Simulation summary

With LAK on r2SCAN geometries, we obtain for an O atom (bonded to 2 Ga and 2 Zn; to 2 Ga and 1 Zn without the defect; 3.15 Å from the defect) at interstitial H (charge +1; as a hydroxyl; nearest metals Zn at 2.5 Å, Ga at 2.5 Å, Zn at 2.5 Å, Ga at 2.7 Å and Zn at 3.0 Å) in amorphous InGaZnO4 of low density (5.53 g/cm³) (remark: such values missed their lab check; a learned potential made the glass; the sign means little, as η is near 1) an oxygen-17 quadrupolar coupling C_Q of 3.99 MHz. Calculations on an O atom (bonded to 4 In; 3.01 Å from the defect) at an O vacancy (charge 0; the missing O was bonded to 2 In and 1 Zn; nearest metals In at 1.6 Å, In at 2.3 Å, Ga at 2.8 Å, Zn at 2.9 Å and Ga at 3.4 Å) in a-In–Ga–Zn–O with cation ratio In:Ga:Zn = 3:2:1 with LAK on r2SCAN geometries (remark: such values missed their lab check; a learned potential made the glass) yield an oxygen-17 quadrupolar coupling C_Q of 3.46 MHz. Calculations on an O atom (bonded to 3 In and 1 Ga at 2.06 to 2.28 Å) in a-In–Ga–Zn–O with cation ratio In:Ga:Zn = 2:1:1 (undefected host, quenched structure no. 1) with LAK on r2SCAN geometries (remark: such values missed their lab check; a learned potential made the glass) yield an oxygen-17 quadrupolar coupling C_Q of -1.81 MHz. With LAK on r2SCAN geometries, we obtain for an O atom (bonded to 1 In and 2 Ga; 2.65 Å from the defect) at an O vacancy holding one H (charge +1; as H on metal; the missing O was bonded to 1 In, 2 Ga and 1 Zn; nearest metals Ga at 2.0 Å, Ga at 2.2 Å, Zn at 2.2 Å, In at 2.6 Å and Ga at 2.9 Å) in a-In–Ga–Zn–O with cation ratio In:Ga:Zn = 2:3:1 (remark: such values missed their lab check; a learned potential made the glass; includes a lasting rearrangement of the glass) an oxygen-17 quadrupolar coupling C_Q of 4.71 MHz. With r2SCAN meta-GGA, we obtain for an O atom (bonded to 2 In and 1 Ga; to 3 In and 1 Ga without the defect; 1.67 Å from the defect) at an O vacancy (charge +2; the missing O was bonded to 3 In; nearest metals In at 1.9 Å, In at 2.3 Å, In at 2.4 Å, In at 3.1 Å and Ga at 3.2 Å) in In-Ga-O in the amorphous phase (In:Ga at. ratio 1:1) (remark: such values missed their lab check; a learned potential made the glass; the sign means little, as η is near 1) an oxygen-17 quadrupolar coupling C_Q of 4.56 MHz and a ηQ of 0.94. Calculations on an O atom (bonded to 4 Zn; 3.25 Å from the defect) at an O vacancy (charge +2; the missing O was bonded to 1 Ga and 3 Zn; nearest metals Zn at 1.8 Å, Zn at 2.3 Å, Zn at 2.3 Å, Ga at 2.3 Å and Ga at 3.2 Å) in amorphous In-Ga-Zn oxide (In:Ga:Zn = 1:1:4) with HSE06 on r2SCAN geometries (remark: such values missed their lab check; a learned potential made the glass; includes a lasting rearrangement of the glass) yield an oxygen-17 quadrupolar coupling C_Q of -1.92 MHz. With HSE06 on r2SCAN geometries, we obtain for an O atom (bonded to 1 In and 2 Zn; to 2 In and 2 Zn without the defect; 1.74 Å from the defect) at an O vacancy (charge +2; the missing O was bonded to 1 In and 3 Zn; nearest metals Zn at 1.7 Å, In at 2.0 Å, Zn at 2.6 Å, Zn at 3.1 Å and Zn at 3.2 Å) in amorphous In-Zn oxide (In:Zn = 1:3) (remark: such values missed their lab check; a learned potential made the glass) an oxygen-17 quadrupolar coupling C_Q of 5.01 MHz. Calculations on an O atom (bonded to 3 Zn; 2.92 Å from the defect) at an O vacancy holding one H (charge -1; as H on metal; the missing O was bonded to 1 Ga and 2 Zn; nearest metals Zn at 1.8 Å, Zn at 2.1 Å, Zn at 2.7 Å, Zn at 2.7 Å and Ga at 2.9 Å) in Ga-Zn-O in the amorphous phase (Ga:Zn at. ratio 1:5) with r2SCAN meta-GGA (remark: such values missed their lab check; a learned potential made the glass; metals trap two of the electrons, and in HSE06 such forms are almost never as stable as charge +1) yield an oxygen-17 quadrupolar coupling C_Q of 3.07 MHz and a ηQ of 0.62. Calculations on an O atom (bonded to 1 In, 1 Ga and 1 Zn; 2.76 Å from the defect) at an O vacancy holding two H (charge +2; as one H on metal and a hydroxyl; the missing O was bonded to 2 In, 1 Ga and 1 Zn; nearest metals Zn at 2.0 Å, Ga at 2.1 Å, In at 2.5 Å, In at 2.9 Å and Ga at 3.2 Å) in a-In–Ga–Zn–O with cation ratio In:Ga:Zn = 1:2:1 with LAK on r2SCAN geometries (remark: such values missed their lab check; a learned potential made the glass) yield an oxygen-17 quadrupolar coupling C_Q of 3.99 MHz. With HSE06 on r2SCAN geometries, we obtain for an O atom (bonded to 3 In and 1 Zn; 2.79 Å from the defect) at an O vacancy holding one H (charge -1; as H on metal; the missing O was bonded to 1 In, 1 Ga and 2 Zn; nearest metals In at 1.4 Å, In at 2.1 Å, In at 2.1 Å, Zn at 3.0 Å and Ga at 3.4 Å) in a-In–Ga–Zn–O with cation ratio In:Ga:Zn = 4:2:3 (remark: such values missed their lab check; a learned potential made the glass; metals trap two of the electrons, and in HSE06 such forms are almost never as stable as charge +1) an oxygen-17 quadrupolar coupling C_Q of 4.04 MHz. With LAK on r2SCAN geometries, we obtain for an O atom (bonded to 3 In and 1 Ga; 2.87 Å from the defect) at an O vacancy holding one H (charge +1; as H on metal; the missing O was bonded to 2 In and 1 Ga; nearest metals Ga at 2.0 Å, In at 2.4 Å, In at 2.7 Å, In at 3.1 Å and In at 3.3 Å) in a-In–Ga–Zn–O with cation ratio In:Ga:Zn = 10:1:1 (remark: such values missed their lab check; a learned potential made the glass) an oxygen-17 quadrupolar coupling C_Q of -2.27 MHz. With LAK on r2SCAN geometries, we obtain for an O atom (bonded to 2 Ga; 1.45 Å from the defect) at interstitial H (charge +1; as a hydroxyl; nearest metals Ga at 2.2 Å, Ga at 2.3 Å, Ga at 2.6 Å, Ga at 2.8 Å and Ga at 3.4 Å) in Ga-Zn-O in the amorphous phase (Ga:Zn at. ratio 2:1) (remark: such values missed their lab check; a learned potential made the glass) an oxygen-17 quadrupolar coupling C_Q of -4.82 MHz.